r2SCAN+rVV10 gives Hf0.5Zr0.5O2 in the antipolar orthorhombic Pbca structure with a non-compensated O vacancy content of 1.56% (per O site) (coherent with the (111) plane of the polar phase at 0% biaxial strain, in its own most stable orientation, one SQS supercell (Hf16Zr16O63)) an effective coordination number of Hf of 6.9, a mean bond length of Hf of 2.137 Å, an effective coordination number of Zr of 6.6, a mean bond length of Zr of 2.147 Å, an effective coordination number of O of 3.4 and a mean bond length of O of 2.140 Å.